compound & theory & remark & thermodynamic threshold (T = 0 K) [eV] \\
\hline
gas-phase ion-pair formation e⁻ + MgCl(NMe2) → MgCl⁺ + NMe2⁻ + e⁻ & PBE0-D3(BJ)//ωB97X-D3(BJ) & not checked against measurements & 10.05 \\